crystal, symmetry, system, functional, remark, result
ZrAuIn, -, "(10-10)-oriented film, ca. 12 Å thick, in the ordered crystal's own setting", r²SCAN, -, density of states within about 0.2 eV of the Fermi energy 0.705 states/eV per atom
YbCr2Si2, "I4/mmm, #139", "(100) surface plane, d_slab = 7.4 Å", LDA, doubtful; 4f moments left out, density of states within about 0.2 eV of the Fermi energy 1.079 states/eV per atom; near-E_F spin polarization 4.90 %; largest local spin magnetic moment μ_spin 1.046 Bohr magnetons
Ba2As, Fm-3m, "(110) surface, 10.9 Å film", r²SCAN, -, density of states within about 0.2 eV of the Fermi energy 0.689 states/eV per atom
BaZn, "Pm-3m, #221", "(110) surface plane, d_slab = 5.6 Å", vdW-DF-cx, -, density of states within about 0.2 eV of the Fermi energy 0.905 states/eV per atom
SrNiSi2, "R-3m, #166", "(10-10) surface plane, d_slab = 6.7 Å", r2SCAN+rVV10, doubtful, density of states within about 0.2 eV of the Fermi energy 0.518 states/eV per atom
Y3Bi2S, P-3m1, "(10-10) surface, 14.6 Å film", vdW-DF2, doubtful, density of states within about 0.2 eV of the Fermi energy 0.469 states/eV per atom
FePt3Ga, "C2/c, #15", "(100) surface plane, d_slab = 4.4 Å", GGA-PBEsol, -, density of states within about 0.2 eV of the Fermi energy 0.684 states/eV per atom; near-E_F spin polarization -26.25 %; largest local spin magnetic moment μ_spin 3.251 Bohr magnetons
Cu5In, "Cmmm, #65", "(100) surface plane, d_slab = 5.7 Å", r²SCAN, -, density of states within about 0.2 eV of the Fermi energy 0.320 states/eV per atom
Y2TeS, "P6_3/mmc, #194", "(11-20) surface plane, d_slab = 10.0 Å", vdW-DF2, -, density of states within about 0.2 eV of the Fermi energy 0.764 states/eV per atom
VMnRuZn, "F-43m, #216", "(110) surface plane, d_slab = 6.2 Å", GGA-PBEsol, doubtful, density of states within about 0.2 eV of the Fermi energy 0.838 states/eV per atom; near-E_F spin polarization -26.99 %; largest local spin magnetic moment μ_spin 3.306 Bohr magnetons
Ru5Rh, "R32, #155", "(10-10) surface plane, d_slab = 5.4 Å", GGA-PBEsol, -, density of states within about 0.2 eV of the Fermi energy 1.571 states/eV per atom
CrP2, "C2/m, #12", "(100) surface plane, d_slab = 3.5 Å", r²SCAN, -, density of states within about 0.2 eV of the Fermi energy 0.650 states/eV per atom
beta-TiCu4, -, "(001) surface plane, d_slab = 12.8 Å", GGA-PBEsol, -, density of states within about 0.2 eV of the Fermi energy 0.587 states/eV per atom
Sc5SnTe5, C2/m, "(100) surface, 18.4 Å film", GGA-PBEsol, -, density of states within about 0.2 eV of the Fermi energy 0.362 states/eV per atom
Ca3Zn4, Immm, "(010) surface, 4.4 Å film", GGA-PBEsol, -, density of states within about 0.2 eV of the Fermi energy 0.724 states/eV per atom
Rh6Zn5B, "Immm, #71", "(001) surface plane, d_slab = 12.2 Å", AM05, -, density of states within about 0.2 eV of the Fermi energy 0.700 states/eV per atom